Calculated properties

CuCoO2 (space group P63/mmc), (10-12) surface, no spin; PBEsol; surface energy 1.40 J/m²
(100)-oriented ordered AuIn0.5Ga0.5 surface (space group P2_1/m); r2SCAN; surface energy 0.59 J/m²
(21-3)-oriented Pt6Si5 surface (space group P2_1/m); r2SCAN; surface energy 1.58 J/m²
(213)-oriented AgCuCdSnSe4 surface (space group I-4); r2SCAN; surface energy 0.44 J/m²
(001)-oriented Pd7In5 surface (space group C2/m); r2SCAN; surface energy 0.97 J/m²
Ce4Rh12Si (space group Im-3m), (411) surface; r2SCAN; surface energy 1.91 J/m²
(114)-oriented Al2TeSe2 surface (space group I4_1md); r2SCAN (remark: may be polar); surface energy 0.58 J/m²
(210)-oriented GdRhTe surface (space group F-43m); r2SCAN; surface energy 1.04 J/m²
(116)-oriented Nb4W5 surface (space group I4/mmm); r2SCAN; surface energy 3.27 J/m²
BaGe(AsO4)2 (space group C2/m), (201) surface; r2SCAN; surface energy 0.71 J/m²
(40-1)-oriented Y12Bi3NbO28 surface (space group C2/m); r2SCAN; surface energy 1.02 J/m²
(001)-oriented Mg2ZrSn surface (space group P4/nmm); r2SCAN; surface energy 0.73 J/m²
(111)-oriented ordered Mg1.5Zn0.5Au surface (space group Cmmm); r2SCAN; surface energy 0.98 J/m²
(01-15)-oriented MnNi4Al3 surface (space group R-3m); r2SCAN; surface energy 2.00 J/m²
(101)-oriented weberite-type La3TaO7 surface (space group Cmcm); r2SCAN; surface energy 0.88 J/m²
double perovskite Ba2MnMoO6 (space group Fm-3m), (111) surface; r2SCAN+U; surface energy 1.02 J/m²